TaNbWCu (P4mm) by optB88-vdW → density of states within about 0.2 eV of the Fermi level 0.882 states/eV per atom, mean Fermi velocity 3.189 10⁵ m/s
TaAg₃ (P6̄m2) by optB88-vdW → density of states within about 0.2 eV of the Fermi level 0.474 states/eV per atom, mean Fermi velocity 6.434 10⁵ m/s
Hf2RhAu3 (P4mm), +1% uniaxial strain along [110] by LAK → density of states within about 0.2 eV of the Fermi level 0.405 states/eV per atom
Pd₈TeS (P4̄), biaxially strained by -2.4% in the (001) plane by rMS-RPBEl → density of states within about 0.2 eV of the Fermi level 0.461 states/eV per atom
Au₂Sb (Fm3̄m) by DFT (PBEsol) → density of states within about 0.2 eV of the Fermi level 0.339 states/eV per atom, mean Fermi velocity 8.646 10⁵ m/s
LuZr₃N₄ (Pm3̄m) by N12-SX → density of states within about 0.2 eV of the Fermi level 0.209 states/eV per atom
Sr2RuAuSi2 (P-4m2) by WC → density of states within about 0.2 eV of the Fermi level 0.409 states/eV per atom
Co₃Al₂ (R3̄m) by DFT (r2SCAN) → density of states within about 0.2 eV of the Fermi level 0.583 states/eV per atom, spin polarisation near the Fermi level -35.30 %, largest spin moment on one atom 1.289 μB
LaCu (R-3m), on the lattice of SrCu by rev-vdW-DF2 → density of states within about 0.2 eV of the Fermi level 1.130 states/eV per atom
Sn₃PbSi (R3m) by hybrid DFT (HSE06) → density of states within about 0.2 eV of the Fermi level 0.059 states/eV per atom
Ru₂O₃ (Immm) by DFT (r2SCAN) → density of states within about 0.2 eV of the Fermi level 0.695 states/eV per atom, Drude plasma energy (mean over directions) 2.820 eV, resistivity times mean free path, ρλ (mean over directions) 15.80 10⁻¹⁶ Ω m²
ScAgGa (P-6m2), +1.5% uniaxial strain along [1-100] by DFT-LDA → density of states within about 0.2 eV of the Fermi level 0.716 states/eV per atom, mean Fermi velocity 4.327 10⁵ m/s, energy relative to the unstrained cell 2.060 meV/atom, uniaxial stress, positive in tension 2.473 GPa
Ag₄CaSb₂ (R3̄m) by hybrid DFT (HSE06) → density of states within about 0.2 eV of the Fermi level 0.120 states/eV per atom
Hf₂CdN (Cmcm) by DFT (r2SCAN) → density of states within about 0.2 eV of the Fermi level 0.385 states/eV per atom
MgSnTe (F-43m) by DFT (r2SCAN) → density of states within about 0.2 eV of the Fermi level 0.511 states/eV per atom, mean Fermi velocity 5.002 10⁵ m/s, Drude plasma energy (mean over directions) 3.419 eV, resistivity times mean free path, ρλ (mean over directions) 24.64 10⁻¹⁶ Ω m²
LaRh2PtB (P4/mmm) by DFT (PBEsol) → density of states within about 0.2 eV of the Fermi level 0.175 states/eV per atom, shear modulus (Hill average) 57.67 GPa, Young's modulus (Hill average) 156.9 GPa, elastic constant C11 286.6 GPa, elastic constant C12 146.8 GPa, elastic constant C13 119.4 GPa